DFT results

[rev-vdW-DF2] MeCp-precovered Rh(211) (1.7 ligands/nm²) with adsorbed NH₂NH, 1.78 nm² cell (remark: the layer has a lower arrangement that the search missed): shortest N–Rh bond length between adsorbate and surface = 2.05 Å, internal N-H bond length of the adsorbate = 1.03 Å, length of the N–N bond in the adsorbed state = 1.43 Å